Task: estimate the rVV10 result for CuC4N2H4Cl2 [C2/m].
Answer: largest on-site spin moment 0.541 μ_B

Task: estimate the HSE06 result for ScInBiO2 [I4mm, No. 107].
Answer: formation energy -1.76 eV atom⁻¹

Task: estimate the SCAN+rVV10 result for HfFe4Au [F-43m, No. 216].
Answer: formation energy -0.25 eV atom⁻¹

Q: What does PBEsol give for MgGeS2 [R-3m, No. 166]?
A: The elastic stiffness c13 is 50.23 GPa, the elastic stiffness c33 is 120.0 GPa, the elastic stiffness c44 is 53.62 GPa, the Hill-averaged Poisson ratio is 0.248, the longitudinal sound speed in the polycrystalline material is 6.143 km/s and the polycrystalline transverse sound velocity is 3.557 km/s.

Task: estimate the PBEsol result for CdGa2PbAs4 [I-42m, No. 121].
Answer: elastic stiffness c44 36.51 GPa, Hill-averaged Poisson ratio 0.292, longitudinal sound speed in the polycrystalline material 3.942 km/s, polycrystalline transverse sound velocity 2.136 km/s and Debye temperature (elastic) 239.9 K

Task: estimate the LDA result for Na2PtBr6 [R-3, No. 148] (remark: doubtful).
Answer: harmonic average of the effective mass of holes over crystal directions 2.906 m_e

Task: estimate the r²SCAN result for Ba2MgCdAu4Zn2 [C222].
Answer: formation energy -0.57 eV atom⁻¹

Q: What does PBEsol give for NbVN2 [P3m1, No. 156]?
A: The bulk elastic modulus is 245 GPa.

Q: What does N12 give for Na3TaSe3S [Cm, No. 8]?
A: The formation energy is -0.89 eV atom⁻¹.

Q: What does HSE06 give for rock-salt BaO [Fm-3m, No. 225]?
A: The calculated minimum vertical band gap is 3.356 eV.
In the lab, it shows a smallest direct gap of 3.98 eV (NaCl type, single crystal, 2 K, direct gap at X point).

Task: estimate the PET-MAD-S 1.6 (machine-learned potential) result for KGaPo2 [I4/mcm, No. 140].
Answer: bulk elastic modulus 21 GPa

Task: estimate the sX-LDA result for BaSrW2O8 [I-4, No. 82].
Answer: cell volume per atom 14.8 Å3/atom

Q: What does mBEEF give for In2Al4AsSb5 [P3m1]?
A: The formation energy is -0.27 eV atom⁻¹.

Task: estimate the r²SCAN result for LaCuGa2Al4 [P4/mmm].
Answer: cell volume per atom 18.5 Å3/atom

Q: What does r²SCAN give for CaHgI2 [R-3m]?
A: The a-axis length is 4.473 Å, the cell length c is 30.05 Å, the mass density is 4.730 g/cm³ and the average nearest-neighbor distance is 3.387 Å.

Task: estimate the PBEsol result for GeSi2 [I-4m2, No. 119].
Answer: cell volume per atom 20.8 Å3/atom

Task: estimate the r²SCAN result for Zn3Al2S5Se [R3, No. 146] ((0001) biaxial strain, ε = -1%).
Answer: cell volume per atom 20.9 Å3/atom

Q: What does PBEsol give for GdOF [P4/nmm, No. 129]?
A: The net magnetic moment μ is 2.33 μ_B/atom.

Q: What does B1WC give for AgIn2AsS2 [I-4m2, No. 119] (under an applied pressure of 1 GPa)?
A: The calculated minimum vertical band gap is 0.803 eV.

Q: What does PBEsol give for Mg2CuGaSe4 [I-42m] (+1.6% uniaxial strain along [110]) (remark: without LO-TO splitting)?
A: The maximum zone-center phonon frequency (no LO-TO splitting) is 297 cm⁻¹.

Task: estimate the WC result for Au3VSe4 [P-43m, No. 215] ((110) biaxial strain, ε = +0.75%).
Answer: energy relative to the unstrained structure 0.457 meV/atom and average in-plane stress (tensile positive) 0.402 GPa

Q: What does HSE06+D3 give for SbNS2Cl6 [Immm, No. 71]?
A: The longest S bond length in the first coordination shell is 1.475 Å.

Q: What does PBEsol give for SnGeSi [P-3m1] (+1.5% biaxial strain in the (0001) plane)?
A: The electronic density of states near the Fermi level (within about 0.2 eV) is 0.050 states/eV per atom, the energy relative to the unstrained structure is 4.633 meV/atom and the average in-plane stress (tensile positive) is 2.017 GPa.

Task: estimate the rSCAN result for LiGeNO [R3m] (remark: doubtful: it includes the strain energy of another functional's geometry).
Answer: formation energy -1.24 eV atom⁻¹